DFT results

1. hexagonal Cu2NiS3 (space group P-6m2, #187): r²SCAN (remark: doubtful: it includes the strain energy of another functional's geometry) formation energy -0.28 eV atom⁻¹
2. rhombohedral Cd5Sn (space group R32, #155): revPBE formation energy 0.04 eV atom⁻¹
3. trigonal In3Al3N4Sb2 (space group P3m1, #156): PET-OMAD-S (machine-learned potential) formation energy -0.12 eV atom⁻¹
4. monoclinic W2V2Ge3Si5 (space group Pm, #6): LDA (remark: doubtful: it includes the strain energy of another functional's geometry) formation energy -0.32 eV atom⁻¹
5. Ba2OBr2 (space group Cmmm): PBE formation energy -2.37 eV atom⁻¹
6. tetragonal SrCeNiO4 (space group I4mm, #107): rVV10 (remark: doubtful: it includes the strain energy of another functional's geometry) formation energy -2.62 eV atom⁻¹
7. monoclinic ZrTi3Si2Ge2 (space group Pm, #6): MACE-MPA-0 (machine-learned potential) formation energy -0.73 eV atom⁻¹
8. tetragonal CuZnCr4O8 (space group I-4m2, #119): PBEsol formation energy -1.78 eV atom⁻¹
9. monoclinic Sc2AlN3 (space group C2/m, #12): revPBE (remark: doubtful: it includes the strain energy of another functional's geometry) formation energy -1.66 eV atom⁻¹
10. tetragonal ZrVTe8 (space group P422, #89): PBEsol formation energy -0.39 eV atom⁻¹
11. orthorhombic Ni6Ga6Sb (space group Immm, #71): PBE formation energy -0.24 eV atom⁻¹
12. Ge7Sn5 (space group R3): LDA (remark: doubtful: it includes the strain energy of another functional's geometry) formation energy 0.05 eV atom⁻¹